Computed values

vdW-DF2 predicts that ScUS3 (space group #63) has a near-Fermi-level density of states (DOS, window half-width ≈ 0.4 eV) of 0.748 states/eV per atom, a spin polarization near E_F of 75.88 % and a maximum local spin moment of 2.413 Bohr magnetons.

DFT-r2SCAN predicts that Cu substituting for Mg in MgZr2N3 (space group Pnma) (1 in 8) has a lattice constant a of 6.416 Å, a b-axis length of 4.529 Å, a c of 9.578 Å, an average bond length at the dopant site (6 nearest neighbors) of 2.384 Å and a ΔV/V (per-atom volumes) of 0.216 %.

PET-OMat-S (machine-learned potential) gives VCsSSe2 (space group #2) a bulk modulus of 17 GPa.

DFT-r2SCAN predicts that Si substituting for As (next to 1 Al and 3 Ga) in Ga2Al2N3As (space group P1) (1 in 4) has a lattice constant a of 3.261 Å, a b-axis length of 5.936 Å, a c of 11.43 Å, an average bond length at the dopant site (4 nearest neighbors) of 2.257 Å and a ΔV/V (per-atom volumes) of -0.853 %.